[r²SCAN] Nb3Ni3Ga2 [Cmcm], (113) surface, no spin: surface energy σ = 2.05 J/m2
[r2SCAN+rVV10] Tl2SiS3 [P-1], (010) surface: surface energy σ = 0.21 J/m2
[r²SCAN] CaMgGa3(112) [I-4m2, no. 119]: surface energy σ = 0.84 J/m2
[r²SCAN] Pr3Si2S8Br(20-1) [C2/c, no. 15]: surface energy σ = 0.39 J/m2
[r²SCAN] CoGa4Al(112) [I4/mcm, no. 140], nonmagnetic calculation: surface energy σ = 1.08 J/m2
[r²SCAN] GdMnAl4 [Cmcm], (112) surface: surface energy σ = 1.19 J/m2
[r²SCAN] ZrBe2(10-11) [P6/mmm, no. 191]: surface energy σ = 1.86 J/m2
[r²SCAN] Y2Co5B4 [Fmmm], (010) surface: surface energy σ = 2.15 J/m2
[r²SCAN] melilite-type Ba2MnSi2O7(101): surface energy σ = 0.85 J/m2
[r2SCAN+rVV10] V2GaN(10-10) [P6_3/mmc, no. 194]: surface energy σ = 1.86 J/m2
[r2SCAN+rVV10] Na2PbO2 (sodium plumbite) [P-1, no. 2], (011) surface plane: surface energy σ = 0.32 J/m2
[r²SCAN] Co5Ir4(101) [I4/mmm, no. 139]: surface energy σ = 2.48 J/m2
[r²SCAN] Al8C5N(0001) [R-3m, no. 166]: surface energy σ = 0.69 J/m2
[r²SCAN] Ti6CO2 [P-31m], (10-10) surface: surface energy σ = 2.03 J/m2
[r²SCAN] AuRuTe4(10-2) [P2/m, no. 10]: surface energy σ = 0.49 J/m2
[r²SCAN] BaReN3 [C2/c], (130) surface: surface energy σ = 0.59 J/m2